First-principles data

pair of neutral Be and Pb atoms in vacuum, for the lowest-energy unrestricted determinant found by scalar-relativistic r2SCAN => ⟨S²⟩(R = 0.15 Å) 0.00, ⟨S²⟩(R = 0.2 Å) 0.00, ⟨S²⟩(R = 0.25 Å) 0.00, ⟨S²⟩(R = 0.3 Å) 0.00, ⟨S²⟩(R = 0.35 Å) 0.00, ⟨S²⟩(R = 0.4 Å) 0.00
pair of neutral Rb and Tl atoms in vacuum, for the lowest-energy unrestricted determinant found by scalar-relativistic r2SCAN => ⟨S²⟩(R = 1.4 Å) 2.01, ⟨S²⟩(R = 1.5 Å) 2.01, ⟨S²⟩(R = 1.6 Å) 2.01, ⟨S²⟩(R = 1.8 Å) 2.01, ⟨S²⟩(R = 2 Å) 2.01, ⟨S²⟩(R = 2.2 Å) 2.01
pair of neutral F and Pb atoms in vacuum, for the lowest-energy unrestricted determinant found by scalar-relativistic r2SCAN => ⟨S²⟩(R = 1.2 Å) 0.76, ⟨S²⟩(R = 1.3 Å) 0.76, ⟨S²⟩(R = 1.4 Å) 0.75, ⟨S²⟩(R = 1.5 Å) 0.75, ⟨S²⟩(R = 1.6 Å) 0.75, ⟨S²⟩(R = 1.8 Å) 0.75
isolated system of two neutral selenium atoms, for the lowest-energy unrestricted determinant found by scalar-relativistic r2SCAN => ⟨S²⟩(R = 1.2 Å) 2.01, ⟨S²⟩(R = 1.3 Å) 2.01, ⟨S²⟩(R = 1.4 Å) 2.01, ⟨S²⟩(R = 1.5 Å) 2.01, ⟨S²⟩(R = 1.6 Å) 2.01, ⟨S²⟩(R = 1.8 Å) 2.01
pair of neutral Ge and I atoms in vacuum, for the lowest-energy unrestricted determinant found by scalar-relativistic r2SCAN => ⟨S²⟩(R = 0.7 Å) 3.76, ⟨S²⟩(R = 0.8 Å) 0.79, ⟨S²⟩(R = 0.9 Å) 0.77, ⟨S²⟩(R = 1 Å) 0.76, ⟨S²⟩(R = 1.1 Å) 0.76, ⟨S²⟩(R = 1.2 Å) 0.76
pair of neutral Sn and Re atoms in vacuum, for the lowest-energy unrestricted determinant found by scalar-relativistic r2SCAN => ⟨S²⟩(R = 0.4 Å) 3.76, ⟨S²⟩(R = 0.45 Å) 1.76, ⟨S²⟩(R = 0.5 Å) 3.76, ⟨S²⟩(R = 0.6 Å) 0.75, ⟨S²⟩(R = 0.7 Å) 0.75, ⟨S²⟩(R = 0.8 Å) 0.75
pair of neutral C and La atoms in vacuum, for the lowest-energy unrestricted determinant found by scalar-relativistic r2SCAN => ⟨S²⟩(R = 1 Å) 0.75, ⟨S²⟩(R = 1.1 Å) 0.75, ⟨S²⟩(R = 1.2 Å) 0.75, ⟨S²⟩(R = 1.3 Å) 0.75, ⟨S²⟩(R = 1.4 Å) 0.75, ⟨S²⟩(R = 1.5 Å) 0.75
pair of neutral Ca and Sn atoms in vacuum, for the lowest-energy unrestricted determinant found by scalar-relativistic r2SCAN => ⟨S²⟩(R = 0.6 Å) 6.01, ⟨S²⟩(R = 0.7 Å) 6.01, ⟨S²⟩(R = 0.8 Å) 6.01, ⟨S²⟩(R = 0.9 Å) 6.02, ⟨S²⟩(R = 1 Å) 2.01, ⟨S²⟩(R = 1.1 Å) 2.01
pair of neutral B and Sb atoms in vacuum, for the lowest-energy unrestricted determinant found by scalar-relativistic r2SCAN => ⟨S²⟩(R = 0.9 Å) 0.00, ⟨S²⟩(R = 1 Å) 0.00, ⟨S²⟩(R = 1.1 Å) 0.00, ⟨S²⟩(R = 1.2 Å) 0.00, ⟨S²⟩(R = 1.3 Å) 0.00, ⟨S²⟩(R = 1.4 Å) 0.00
isolated system of two neutral silver atoms, for the lowest-energy unrestricted determinant found by scalar-relativistic r2SCAN => ⟨S²⟩(R = 0.8 Å) 0.00, ⟨S²⟩(R = 0.9 Å) 0.00, ⟨S²⟩(R = 1 Å) 6.01, ⟨S²⟩(R = 1.1 Å) 2.02, ⟨S²⟩(R = 1.2 Å) 2.01, ⟨S²⟩(R = 1.3 Å) 0.00
pair of neutral Cl and Hg atoms in vacuum, for the lowest-energy unrestricted determinant found by scalar-relativistic r2SCAN => ⟨S²⟩(R = 2.2 Å) 0.76
pair of neutral Co and Ag atoms in vacuum, for the lowest-energy unrestricted determinant found by scalar-relativistic r2SCAN => ⟨S²⟩(R = 0.3 Å) 0.00, ⟨S²⟩(R = 0.35 Å) 0.00, ⟨S²⟩(R = 0.4 Å) 0.00, ⟨S²⟩(R = 0.45 Å) 0.00, ⟨S²⟩(R = 0.5 Å) 0.90, ⟨S²⟩(R = 0.6 Å) 0.00
pair of neutral Ti and Rb atoms in vacuum, for the lowest-energy unrestricted determinant found by scalar-relativistic r2SCAN => ⟨S²⟩(R = 0.25 Å) 0.76, ⟨S²⟩(R = 0.3 Å) 3.75, ⟨S²⟩(R = 0.35 Å) 1.44, ⟨S²⟩(R = 0.4 Å) 0.78, ⟨S²⟩(R = 0.45 Å) 0.77, ⟨S²⟩(R = 0.5 Å) 0.77
pair of neutral Al and S atoms in vacuum, for the lowest-energy unrestricted determinant found by scalar-relativistic r2SCAN => ⟨S²⟩(R = 0.125 Å) 0.75, ⟨S²⟩(R = 0.15 Å) 0.75, ⟨S²⟩(R = 0.2 Å) 0.75, ⟨S²⟩(R = 0.25 Å) 0.75, ⟨S²⟩(R = 0.3 Å) 1.48, ⟨S²⟩(R = 0.35 Å) 3.76
an isolated pair of neutral Be and Zn atoms, lowest electronic state found, spin-unrestricted by scalar-relativistic r2SCAN => ⟨S²⟩(R = 2.4 Å) 0.06
pair of neutral Sc and Au atoms in vacuum, for the lowest-energy unrestricted determinant found by scalar-relativistic r2SCAN => ⟨S²⟩(R = 1.3 Å) 2.01, ⟨S²⟩(R = 1.4 Å) 2.01, ⟨S²⟩(R = 1.5 Å) 2.01, ⟨S²⟩(R = 1.6 Å) 2.01, ⟨S²⟩(R = 1.8 Å) 2.00, ⟨S²⟩(R = 2 Å) 2.00